Compound  Space group  Theory  Remark  ΔH_f [eV/atom]
MgY2ScAs  P4/mmm  SCAN+rVV10  -  -0.46
Hf2SnPtSe8  P2/m  rVV10  -  -0.73
RuPt3Ni2  P3m1  DFT (PBEsol)  -  0.08
Sr2YAgS4  P2/m  SevenNet-l3i5 (machine-learned potential)  -  -1.69
YPd7  Fm-3m  DFT-LDA  -  -0.45
Ag2HgSnSSe3  Cm  DFT-LDA  doubtful: it includes the strain energy of another functional's geometry  -0.21
ZrHf2B6  P6/mmm  r2SCAN+rVV10  doubtful: it includes the strain energy of another functional's geometry  -1.10
TiSi5C6  P3m1  r2SCAN meta-GGA  -  -0.31
ordered SrGa1.5Al0.5  P-6m2  r2SCAN meta-GGA  -  -0.54
KSnSb  R3m  r2SCAN meta-GGA  -  -0.43
BaPbHf2O6  Imm2  HSE06 hybrid DFT  -  -3.01
CuBi2F8  C2/m  DFT (PBEsol)  -  -2.14
Na4SrAs2  R-3m  DFT (PBEsol)  -  -0.57
K2GeClBr3  Immm  MACE-MPA-0 (machine-learned potential)  -  -1.43
NiAsSe  Pmn21  HSE06 hybrid DFT  -  -0.32
MgIrNi2C  P4/mmm  HSE06 hybrid DFT  doubtful: it includes the strain energy of another functional's geometry  -0.20